Formula & Case & Functional & Remark & O 1s binding energy shift in the initial-state approximation, relative to the O mean in the pristine film [eV] & Initial-state ΔBE(O 1s) vs. the same atom without the defect [eV] \\
\hline
amorphous indium-gallium oxide (1:2 In:Ga) & O atom (of a hydroxyl; neighbours Ga at 1.86 Å (which has 4 O), In at 2.26 Å (5 O); H at 0.986 Å; 0.99 Å from the defect) at interstitial H (charge -1; as a hydroxyl; nearest metals Ga at 2.4 Å, In at 2.7 Å, Ga at 2.8 Å, Ga at 3.1 Å and Ga at 3.2 Å) & r²SCAN & not checked against measurements; a learned potential made the glass; metals trap two of the electrons, and in HSE06 such forms are almost never as stable as charge +1; includes a lasting rearrangement of the glass; without the cell's charged background, about 0.2 eV higher per unit of positive charge; with the core hole its sign may differ & 0.26 & -0.14 \\